First-principles data

We ran HSE06+D3(BJ) on orthorhombic Sc1 Te3 (Cmcm) and found that its density of electronic states g(E) within roughly 0.2 eV on either side of the Fermi level is 0.172 states/eV per atom.
When a V_Se⁰ center (next to 1 Cd, 2 Pb and 3 Sn) in triclinic Cd1 Pb1 Se4 Sn2 (P1̄) (32-atom host supercell, chemical potentials taken from the elemental phases) is calculated with GAM (remark: doubtful: it includes the strain energy of another functional's geometry), the defect formation enthalpy ΔH_f is 1.2 eV.
When a monoclinic F4 O2 Rb2 Te1(110) slab (C2/m) (20.7 Å slab) is calculated with HISS, the calculated electronic band gap is 6.2 eV.
We ran vdW-DF3-opt2 on a Na_K center (site 1 of 2) in rhombohedral Br6 K3 La1 (R3̄) (1/12 substitution) and found that its calculated largest gap near E_F is 3.845 eV and its calculated energy of the lowest unoccupied state relative to the highest occupied state is 3.845 eV.
When C substituting for N (site 2 of 2) in Ga6N2PAs3 (P1) (1 in 4) is calculated with MACE-MPA-0 (machine-learned potential), the ΔE_sub is 1.6 eV.
We ran HISS on an orthorhombic Ba2 Bi2 Sn1(100) slab (Cmc2₁) (4.7 Å slab) and found that its calculated direct gap E_g,dir is 1.504 eV.
When a tetragonal Ag1 Sr4(001) slab (I4/m) (4.0 Å slab) is calculated with HSE06 (remark: doubtful: it includes the strain energy of another functional's geometry), the specific surface energy is 0.4 J m⁻².
We ran HISS on trigonal C3 Nb2 Si1 V2 (P3m1) and found that its density of electronic states g(E) within roughly 0.4 eV on either side of the Fermi level is 0.399 states/eV per atom.
When cubic As1 Ni2 (Fm3̄m) is calculated with r2SCAN, the density of electronic states g(E) within roughly 0.2 eV on either side of the Fermi level is 0.854 states/eV per atom and the average electron speed at the Fermi level is 4.423 10⁵ m/s.
We ran MACE-MPA-0 (machine-learned potential) on the (100) surface of TiMn2Ga3 (Cmmm) (3.8 Å film) and found that its specific surface energy is 1.4 J m⁻².
We ran OFR2 on a rhombohedral Mg1 S4 Te1 Zn4(112̄0) slab (R3m) (5.9 Å slab) (remark: doubtful: it includes the strain energy of another functional's geometry) and found that its specific surface energy is 0.5 J m⁻².
When a Sn_Br⁰ center (2-fold site) in hexagonal Br2 Sn1 (P6₃/m) (36-atom simulation cell) is calculated with rVV10, the calculated largest gap near E_F is 1.234 eV and the calculated energy of the lowest unoccupied state relative to the highest occupied state is 0.201 eV. As measured, undoped Br2 Sn1 (Pnma) has a band gap of 3.4 eV.
We ran SCAN+rVV10 on triclinic O12 V5 (P1) and found that its calculated energy of the lowest unoccupied state relative to the highest occupied state is 0.884 eV.
When a Mo_Ni center in tetragonal Ge1 Ni1 Pd1 (P4/nmm) (1/8 substitution) is calculated with HSE06, the ΔE_sub is 2.8 eV.
We ran r2SCAN+D3(BJ) on rhombohedral Al3 In1 P3 Sb1 (R3m) and found that its calculated direct gap E_g,dir is 1.095 eV.
When tetragonal Al4 Pt1 Rh3 (P4/mmm) is calculated with HSE06, the calculated electronic band gap is 0.0 eV.
We ran MACE-MPA-0 (machine-learned potential) on rhombohedral Fe1 La2 Mg1 S3 Se3 (R3) and found that its incompressibility is 54 GPa.
When rhombohedral Ga4 Mn3 (R3̄m) is calculated with r2SCAN, the density of electronic states g(E) within roughly 0.2 eV on either side of the Fermi level is 0.435 states/eV per atom, the spin polarization P close to the Fermi level is -25.99 % and the largest on-site spin moment is 3.162 μB.
When a hexagonal Ta₂N(101̄1) slab (P3̄1m) (10.0 Å slab) is calculated with r2SCAN+SOC (remark: doubtful: it includes the strain energy of another functional's geometry), the specific surface energy is 3.0 J m⁻².
When a Zn_Cu center (7-fold site) in hexagonal Al2 Cu4 Hf1 Sr1 (P6̄m2) (1/16 substitution) is calculated with PBEsol, the ΔE_sub is -0.1 eV.
We ran WC on a trigonal As2 S1 Sc3(101̄0) slab (P3̄m1) (16.3 Å slab) and found that its density of electronic states g(E) within roughly 0.2 eV on either side of the Fermi level is 0.572 states/eV per atom.
When Cu substituting for Mo in MoAl5 (R-3c) (1 in 8) is calculated with PBEsol, the ΔE_sub is 2.3 eV.
When a monoclinic Pb1 S1 Se1 Sn1(010) slab (Cm) (6.3 Å slab) is calculated with HSE06, the specific surface energy is 0.4 J m⁻².
We ran r2SCAN on a tetragonal Mo4 Ta5 W1(110) slab (P4/mmm) (4.5 Å slab) and found that its WF is 4.6 eV.
When a monoclinic Ba2 O8 Zr3(110) slab (C2/m) (5.7 Å slab) is calculated with SG4 (remark: doubtful: it includes the strain energy of another functional's geometry), the specific surface energy is 0.8 J m⁻².
When a N_C center in orthorhombic C1 Ge1 Si1 Sn1 (I2₁2₁2₁) (1/8 substitution) is calculated with WC, the calculated energy of the lowest unoccupied state relative to the highest occupied state is 0.000 eV.
We ran PET-MAD-S 1.6 (machine-learned potential) on a Ta_Au center in L12-ordered Au₃Cu (1/24 substitution) and found that its ΔE_sub is 0.4 eV.
When SrPt2ZnIn (I-4m2) is calculated with HSE06, the density of electronic states g(E) within roughly 0.4 eV on either side of the Fermi level is 0.357 states/eV per atom.
We ran N12 on a hexagonal Al3 Ir1 Ru2 Sc3(101̄0) slab (P6̄2m) (5.9 Å slab) and found that its calculated electronic band gap is 0.0 eV.
When a cubic Pb1 Po1(001) slab (Fm3̄m) (9.9 Å slab) is calculated with rVV10, the electron affinity χ is 4.2 eV.
When an orthorhombic Ba1 Cu2 Hf1 Se4(001) slab (I222) (8.5 Å slab) is calculated with PET-OMat-S (machine-learned potential), the specific surface energy is 0.1 J m⁻².
When an orthorhombic Bi2 S2 Se1(010) slab (Immm) (11.1 Å slab) is calculated with N12-SX, the electron affinity χ is 3.8 eV.